rSCAN predicts that Sr2IrPtSi2 (P-4m2) (+5.4% shear strain between [100] and [001]) has a density of states within about 0.2 eV of the Fermi level of 0.301 states/eV per atom.

GAM gives Sr2IrAl2 (C2/m) (remark: doubtful: it relaxed to a cell whose proportions differ from the given one's by over 8%) a density of states within about 0.2 eV of the Fermi level of 0.587 states/eV per atom.

r2SCAN gives lanthanum antimonide (P4/mmm, tetragonal) a density of states within about 0.2 eV of the Fermi level of 0.507 states/eV per atom and a mean Fermi velocity of 3.681 10⁵ m/s.

SOGGA predicts that Fe5Co2Ni (Cmm2) (-2% uniaxial strain along [100]) has a density of states within about 0.2 eV of the Fermi level of 1.125 states/eV per atom, a spin polarisation near the Fermi level of -33.31 % and a largest spin moment on one atom of 2.413 μB.

rev-vdW-DF2 predicts that Hf2VSe4Te2 (P3m1) (on the lattice of Mo2VSe4Te2) has a density of states within about 0.2 eV of the Fermi level of 0.497 states/eV per atom, a spin polarisation near the Fermi level of -3.29 % and a largest spin moment on one atom of 0.795 μB.

HSE06 gives PtLi7 (Fm-3m, cubic) (biaxial ε_∥ = +1%, (001) plane) (remark: doubtful: the k-mesh, or the interpolation on it, may be too coarse) a density of states within about 0.2 eV of the Fermi level of 0.250 states/eV per atom.

PBEsol gives CoCu2In3 (P-3m1, trigonal) a density of states within about 0.2 eV of the Fermi level of 0.371 states/eV per atom, a shear modulus (Hill average) of 33.08 GPa, a Young's modulus (Hill average) of 90.70 GPa, an elastic constant C11 of 178.5 GPa, an elastic constant C12 of 97.60 GPa and an elastic constant C13 of 80.82 GPa.

LDA gives Cr2GaC MAX phase (P63/mmc) (-2% biaxial strain in the (0001) plane) a density of states within about 0.2 eV of the Fermi level of 0.766 states/eV per atom.

r2SCAN+D3(BJ) gives CuClI (P-1) (+1.5% uniaxial strain along [100], other dimensions held) a density of states within about 0.2 eV of the Fermi level of 0.556 states/eV per atom, an energy relative to the unstrained cell of 0.227 meV/atom and a uniaxial stress, positive in tension of 0.389 GPa.

MS-B86bl gives Lu4AsTe3 (Cmmm, orthorhombic) (at a pressure of 1.5 GPa) a density of states within about 0.2 eV of the Fermi level of 0.377 states/eV per atom.

optB88-vdW gives CsFe2Bi2 (I4/mmm, tetragonal) a density of states within about 0.2 eV of the Fermi level of 0.475 states/eV per atom, a spin polarisation near the Fermi level of 10.33 % and a largest spin moment on one atom of 2.225 μB.

PBEsol gives Co2ZrSi2 (I4/mmm, tetragonal) (under uniaxial strain of -1% in the [100] direction) a density of states within about 0.2 eV of the Fermi level of 0.502 states/eV per atom, an energy relative to the unstrained cell of 0.998 meV/atom and a uniaxial stress, positive in tension of -2.564 GPa.

LDA predicts that TiPt2Al5 (I4/mmm, tetragonal) (under uniaxial strain of +2.4% in the [100] direction) has a density of states within about 0.2 eV of the Fermi level of 0.313 states/eV per atom.

rSCAN predicts that PbSnSe3 (P4/mbm, tetragonal) has a density of states within about 0.2 eV of the Fermi level of 0.290 states/eV per atom.

TM predicts that BaCo2Ge (P63/mmc, hexagonal) (at a pressure of 1.5 GPa) has a density of states within about 0.2 eV of the Fermi level of 0.899 states/eV per atom, a spin polarisation near the Fermi level of -27.89 % and a largest spin moment on one atom of 1.399 μB.

MS0 gives Ba2LiIn7 (P-4m2) (remark: doubtful) a density of states within about 0.2 eV of the Fermi level of 0.361 states/eV per atom.

TM predicts that TaRh3Co3Al (Amm2) (+0.75% shear strain between [001] and [010]) has a density of states within about 0.2 eV of the Fermi level of 0.857 states/eV per atom.

PBEsol+SOC gives UPt2Ge2 (P4/nmm, tetragonal) a density of states within about 0.2 eV of the Fermi level of 1.538 states/eV per atom, a largest spin moment on one atom of 1.632 μB and a largest orbital moment on one atom, in size of 2.702 μB.

SCAN gives iridium diselenide (P42/mnm, tetragonal) a density of states within about 0.2 eV of the Fermi level of 1.079 states/eV per atom.

rev-vdW-DF2 predicts that Cu2MoCl6 (R-3) (-1.5% biaxial strain in the (0001) plane) has a density of states within about 0.2 eV of the Fermi level of 0.470 states/eV per atom, a spin polarisation near the Fermi level of 99.99 %, a largest spin moment on one atom of 1.744 μB, an energy relative to the unstrained cell of 2.639 meV/atom and a mean in-plane stress, positive in tension of -1.139 GPa.

PBEsol+SOC gives MnIr3Al2 (P-3m1) (at 10 GPa) a density of states within about 0.2 eV of the Fermi level of 0.353 states/eV per atom, a largest spin moment on one atom of 3.311 μB and a largest orbital moment on one atom, in size of 0.077 μB.

optB88-vdW+SOC gives SrCoHgGa2 (P4/mmm) a density of states within about 0.2 eV of the Fermi level of 0.634 states/eV per atom.

MS-PBEl gives Zr3V3Ir2 (Pmm2) a density of states within about 0.2 eV of the Fermi level of 0.944 states/eV per atom.

PBEsol gives V2SiGe (Pmc21, orthorhombic) a density of states within about 0.2 eV of the Fermi level of 1.058 states/eV per atom, a spin polarisation near the Fermi level of 20.90 % and a largest spin moment on one atom of 0.461 μB.